First-principles data

* VO2 [P21/c]: PBEsol V-site bond length averaged over the 7 nearest neighbours 1.974 angstrom
* HfZrV2Si4 [Pm, No. 6]: LDA V-site bond length averaged over the 7 nearest neighbours 2.512 angstrom
* HfV3Si3Ge [Pm, No. 6]: PBE V-site bond length averaged over the 7 nearest neighbours 2.579 angstrom
* HfVO4 [P2_1, No. 4]: PBEsol V-site bond length averaged over the 7 nearest neighbours 2.017 angstrom